At the PBEsol on HSE06 geometries level, the Ba_Hf–H_i center in monoclinic HfO2 (charge 0, spin 1/2, about C1 symmetry, nucleus: O with 1 O at 2.04 Å and 4 Hf at 2.12 to 2.77 Å, with the most spin) (remark: this charge is never the stable one) shows an a_iso(¹⁷O) of -61.7 MHz, a ¹⁷O dipolar hyperfine coupling T (A∥ = a_iso + 2T) of -75.9 MHz, a C_Q(¹⁷O) of -6.25 MHz and a spin-up minus spin-down electron count in the atom's Voronoi cell of 0.474 electrons. At the r²SCAN on HSE06 geometries level, the Hf_Al–Vac_Al center in theta-Al2O3 (charge 0, spin 1, on the Al site with 4 O at a mean 1.77 Å and the Al site with 4 O at a mean 1.77 Å, about Cs symmetry, nucleus: O with 3 Al at 1.77 to 1.89 Å, 2.49 Å from the atom with the most spin, mean of 2 alike) (remark: the ground state is unsure; in a test radical the isotropic part was over 25% off the all-electron value) shows an a_iso(¹⁷O) of -14.9 MHz and a ¹⁷O dipolar hyperfine coupling T (A∥ = a_iso + 2T) of -10.2 MHz.